| compound | space group | system | method | remark | result |
|---|---|---|---|---|---|
| tetragonal CuFe4AlS8 | P-4, No. 81 | (100) surface | r2SCAN | - | work function Φ 6.37 eV |
| orthorhombic ScMgB4 | Immm, No. 71 | - | r2SCAN | - | computed band gap Eg 0.00 eV |
| LuCoH3 | Cmcm | - | r2SCAN | - | compression modulus 112 GPa |
| orthorhombic PtGeS | Pca21, No. 29 | - | HSE06 | - | computed smallest direct band-gap energy Eg,dir 2.00 eV; crystallographic density Dx 9.83 g/cc; formation energy with respect to competing phases -172 meV atom⁻¹ |
| orthorhombic Al3BC | Pnma, No. 62 | - | r2SCAN | - | reflectivity at 58.4 nm (TDDFT) 8.8 %; reflectivity at 30.4 nm (TDDFT) 0.38 %; attenuation length at a wavelength of 58.4 nm from time-dependent DFT 36.4 nm; attenuation length at a wavelength of 30.4 nm from time-dependent DFT 98.5 nm |
| monoclinic In4S3 | C2/m, No. 12 | - | r2SCAN | - | crystallographic density Dx 4.03 g/cc; atomization energy per atom 3.20 eV/atom |
| cubic Ni2SiO4 | Fd-3m, No. 227 | temperature: 300, grain: 20 | Boltzmann equation in r²SCAN+U | without scattering by spins | r2SCAN+U BTE lattice thermal conductivity κ_lat at 300 K, averaged over x, y and z 28.11 W m-1 K-1; lattice thermal conductivity along the least conductive direction at 300 K (BTE, r2SCAN+U) 28.11 W m-1 K-1; ratio of maximum to minimum directional lattice thermal conductivity at 300 K from the Boltzmann transport equation with r2SCAN+U 1.00; r2SCAN+U direction-averaged lattice thermal conductivity κL for 20 nm grains at 300 K 7.0 W m-1 K-1 |
| Li2B | Immm | - | r2SCAN | - | total magnetic moment per atom 0.00 μB/atom |